Simulation summary

Sc₃CoAu₂ (P4/mmm, No. 123), on the lattice of Sc3CoPd2 / HSE06 / calculated band-gap energy 0.00 eV
MgCd₄S₃Te₂ (R3m, No. 160), on the lattice of MgZn4S3Te2 / PBEsol (remark: without LO-TO splitting) / highest-frequency Γ mode without LO–TO splitting 385 cm^-1